orthorhombic Ga2SrBaSi2 [Pmm2] / r2SCAN+rVV10 (remark: doubtful: it includes the strain energy of another functional's geometry) / energy of mixing from SrGaSi and BaGaSi in the P-6m2 structure: 10.00 meV/atom